CrCl3 (space group C2/m); r2SCAN+U+rVV10; energy above hull 0.0 meV/atom; density 2.95 g/cm³ [observed: CrCl3 (hexagonal): density = 2.87 g/cm³ (298 K)]
Ca₂SnBr₆ (space group P-31m); r2SCAN+rVV10; energy above hull 14 meV/atom; cohesive energy 3.66 eV/atom; density 3.82 g/cm³; formation energy with spin-orbit coupling -1.789 eV/atom
CdGeAsP (space group Cc); r2SCAN; energy above hull 3 meV/atom; cohesive energy 2.96 eV/atom; density 5.07 g/cm³
La₂N₂S (space group C2/c); r2SCAN; energy above hull 0.0 meV/atom; cohesive energy 5.87 eV/atom; density 5.86 g/cm³
Au₃ScO₆ (space group P-1); r2SCAN; energy above hull 0.0 meV/atom; cohesive energy 4.23 eV/atom; density 9.01 g/cm³; formation energy with spin-orbit coupling -1.119 eV/atom
HgCdSe₂ (space group Cm); r2SCAN+rVV10; energy above hull 17 meV/atom; cohesive energy 2.34 eV/atom; density 6.81 g/cm³; formation energy with spin-orbit coupling -0.479 eV/atom
Ca₄(CN₂)N₂ (space group Pnma); r2SCAN; energy above hull 0.0 meV/atom; cohesive energy 4.91 eV/atom; density 2.70 g/cm³
RbNbB₂O₆ (space group Pmn2₁); r2SCAN; energy above hull 0.0 meV/atom; cohesive energy 6.36 eV/atom; density 3.49 g/cm³
YNbO₂(TeO₃)₂ (space group Cmce); r2SCAN; energy above hull 0.0 meV/atom; cohesive energy 5.43 eV/atom; density 5.60 g/cm³; formation energy with spin-orbit coupling -2.265 eV/atom
Ba₃Lu₄O₉ (space group R32); r2SCAN; energy above hull 8 meV/atom; cohesive energy 6.54 eV/atom; density 8.06 g/cm³
K2Al2Sb2O7 (space group P-3m1); r2SCAN; energy above hull 0.0 meV/atom; cohesive energy 4.94 eV/atom; density 3.64 g/cm³; formation energy with spin-orbit coupling -2.333 eV/atom
CCOC (space group I4/mmm); r2SCAN; energy above hull 0.0 meV/atom; cohesive energy 4.67 eV/atom; density 3.63 g/cm³